Calculated properties

AM05 predicts that Mg6IrCu2 [P-3m1] has a formation energy of -0.03 eV/atom.

HISS gives Ta2Al3 [C2/m] (on the lattice of V2Al3) a computed band gap of 0.00 eV.

PET-MAD-S 1.6 (machine-learned potential) predicts that Cd3ZnSe3Te [Pm] (-0.8% biaxial strain in the (010) plane) (remark: without LO-TO splitting) has a highest zone-center phonon frequency of 210 cm-1.

HISS+SOC predicts that La2SeS3 [Imm2] has a computed band gap of 2.87 eV.

GGA-PBEsol predicts that α-rubidium telluride [Pnma] has a static dielectric constant of 8.9.

PET-MAD-S 1.6 (machine-learned potential) gives Mg₂Sc₃AlO₈ [R3̄m] a mean lattice thermal conductivity at 300 K of 19.45 W/(m K), a lattice thermal conductivity across the c axis at 300 K of 19.67 W/(m K), a lattice thermal conductivity along the c axis at 300 K of 19.02 W/(m K) and a mean lattice thermal conductivity at 300 K with a single isotope of each element of 19.58 W/(m K).

GGA-PBEsol gives LaCuO₂ [P6₃/mmc] a static dielectric constant of 12.5.

LDA predicts that AgCd₂AlTe₄ [I4̄2m] (remark: without LO-TO splitting) has a highest zone-center phonon frequency of 303 cm-1.

LDA predicts that GaAlP₂ [R3̄m] (biaxial ε∥ = +3%, (0001) plane) has an energy relative to the unstrained cell of 19.84 meV/atom and a mean in-plane stress, positive in tension of 5.012 GPa.

PET-OMAD-S (machine-learned potential) predicts that Cs4ZnSb2 [R-3m] has a bulk modulus of 12 GPa.

HSE06 gives TiBiS2 [P-6m2] (on the lattice of TiBiSe2) (remark: without LO-TO splitting) a highest zone-center phonon frequency of 363 cm-1.

r2SCAN+SOC gives AgAl₇ [Fm3̄m] a volume of 16.1 Å³/atom.

r²SCAN predicts that ZnAl2Se4 [I-42m] (-2% biaxial strain in the (110) plane) (remark: without LO-TO splitting) has a highest zone-center phonon frequency of 415 cm-1.

GGA-PBEsol gives TiZrZn₂ [Fm3̄m] (remark: doubtful) an electrons' mean free path at 300 K of 16.98 nm.

AM05 gives Ti2Ir [I4/mcm] a density of states within about 0.2 eV of the Fermi level of 1.401 states/eV per atom.

HSE06 gives AgCuGa₂Se₄ [I4̄2m] a formation energy of -0.58 eV/atom.

GGA-PBEsol predicts that delafossite silver aluminate [R3̄m] (under +3% shear between [0001] and [112̄0]) has a computed smallest direct gap of 2.822 eV.

BEEF-vdW predicts that Mg₄ZnS₂TeSe₂ [Cm] has a mean electron effective mass of 0.21 m_e.

HSE06 predicts that SrAuNiZn [R3m] has a density of states within about 0.2 eV of the Fermi level of 0.434 states/eV per atom and a mean Fermi velocity of 6.384 10⁵ m/s.

r2SCAN+SOC predicts that V₂Ru₃Ir₃ [P6̄m2] has a volume of 13.6 Å³/atom.

GGA-PBEsol gives Sc₄TiO₈ [C2/m] a volume of 12.0 Å³/atom.

HSEsol gives Ta₂VFeCo₂ [C2/m] a density of states within about 0.2 eV of the Fermi level of 0.797 states/eV per atom.

r²SCAN predicts that Ag₃TaSSe₃ [R3m] ((0001)-plane biaxial strain: -2.25%, cell clamped out of plane) has a mean distance to the nearest neighbour of 2.446 Å, a shortest distance from Ta to its first shell of neighbours of 2.315 Å and a longest distance from Ta to its first shell of neighbours of 2.478 Å.

r²SCAN gives Ga₂Al₃N₅ [R3m] (4 GPa) a volume of 10.6 Å³/atom.

SCAN+rVV10 predicts that Ti₃Pt₃Pb₂Si [P3m1] has a formation energy of -0.90 eV/atom.

GGA-PBEsol gives Sn₂CGe [P3m1] an elastic Debye temperature of 278.6 K.

GGA-PBEsol predicts that RbCdPBr₃Cl₃ [P1] has an elastic Debye temperature of 88.30 K.

GGA-PBEsol gives Ba₂YAu₅S₆ [C2/m] a mean distance from the Au site to its first shell of neighbours of 2.646 Å.

GGA-PBEsol predicts that BaSrCrTaO₆ [F4̄3m] (remark: not the ground state) has a longitudinal speed of sound in a polycrystal of 6.640 km/s, a transverse speed of sound in a polycrystal of 3.855 km/s and an elastic Debye temperature of 549.7 K.

rVV10 predicts that LuScCCl₂ [P2/m] (remark: doubtful: it relaxed to a cell whose proportions differ from the given one's by over 8%) has a formation energy of -1.70 eV/atom.

vdW-DF3-opt1 gives LiIBr₂ [P6₃/mmc] a computed band gap of 0.47 eV.

LDA gives Si₄C₃Ge [Pmm2] (3 GPa) a volume of 11.9 Å³/atom.